| compound | space group | system | theory | remark | result |
|---|---|---|---|---|---|
| TiO2 | #136 | cleavage on the (001) plane, rutile-type, interlayer spacing 1.48 Å at the cleavage plane, Ti and O in the top layer of each surface | PBEsol on rescaled r2SCAN geometries | not checked against measurements; may depend on the slab's thickness | relaxed work of separation W_sep in the 1×1 surface cell (both surfaces combined) 2.98 J/m2 |
| Cu | #225 | cleavage through a sheet of Al on Cu sites in the (100) plane, Al areal density 3.92 nm⁻², i.e. 1 per 4 in-plane primitive cells, uncharged cell, interlayer spacing 1.79 Å at the cut | RPBE on rescaled r2SCAN geometries | not checked against measurements | Griffith work of fracture after relaxation (both fracture surfaces together) 2.52 J/m2 |
| Mo | Im-3m | cleavage through a sheet of Sn on Mo sites in the (100) plane, 2.52 Sn per nm² or 1 per 4 primitive cells of the plane, neutral cell, cut between atomic planes 1.58 Å apart | r2SCAN+rVV10 on r2SCAN geometries | not checked against measurements; r2SCAN probably overstates the clean faces' magnetism | Griffith work of fracture after relaxation (both fracture surfaces together) 6.30 J/m2 |
| LiF | #225 | cleavage on the (111) plane, stepped fracture surface, in-plane cell vectors of 5.64 and 5.64 Å at 60° to each other | r2SCAN+rVV10 on r2SCAN geometries | not checked against measurements; a lower structure may be missing; may depend on the slab's thickness | relaxed W_sep (two-surface total, lowest-energy r2SCAN geometry found) 2.22 J/m2 |
| PtSi | #62 | cleavage on the (001) plane, MnP type, b < a < c, cleaved between planes spaced 0.98 Å apart, Si-terminated on both sides, reconstructed 5.61 × 7.22 Å surface cell | RPBE on rescaled r2SCAN geometries | not checked against measurements; in r2SCAN the structure is unstable, or nearly so, even before it's strained | relaxed W_sep (two-surface total, lowest-energy r2SCAN geometry found) 2.17 J/m2 |
| NbAs | #109 | cleavage on the (001) plane, isostructural with NbAs, split between atomic planes initially 1.97 Å apart, exposing Nb on one face and As on the opposite face | RPBE on rescaled r2SCAN geometries | not checked against measurements; the clean faces are a reconstruction, which may need heat to form | relaxed work of separation W_sep in the 1×1 surface cell (both surfaces combined) 1.758 J/m2 |
| IrSi | #62 | cleavage on the (100) plane, MnP-type cell with c > a > b, cleaved at a 0.76 Å layer spacing, leaving Si atoms topmost on each face | PBEsol on rescaled r2SCAN geometries | not checked against measurements | relaxed work of separation W_sep in the 1×1 surface cell (both surfaces combined) 5.72 J/m2; sum of the unrelaxed surface energies of the two cleavage faces (γ1 + γ2) 5.85 J/m2; critical stress σc for rigid cleavage, estimated at the r²SCAN peak-stress opening 44.5 GPa |
| HfB2 | #191 | cleavage on the (0001) plane, isostructural with AlB2, split between atomic planes initially 1.74 Å apart, exposing B on one face and Hf on the opposite face | RPBE on rescaled r2SCAN geometries | not checked against measurements; may be of another magnetic state | relaxed work of separation W_sep in the 1×1 surface cell (both surfaces combined) 7.29 J/m2; sum of the unrelaxed surface energies of the two cleavage faces (γ1 + γ2) 7.46 J/m2; critical stress σc for rigid cleavage, estimated at the r²SCAN peak-stress opening 47.0 GPa |